Simulation summary

Crystal & Case & Functional & Remark & ΔE$_{seg}$ from a substitutional site in bulk Al$_{3}$Sc (negative = attractive) [eV] \\
\hline
Mg substituting for Al at the Σ5 (210)[001] symmetric tilt grain boundary in L1_2-Al$_{3}$Sc & Al substitutional site, 3.9 Å off the boundary plane, 1 solute/1.12 nm² & DFT-r2SCAN & not checked against measurements & -0.02 \\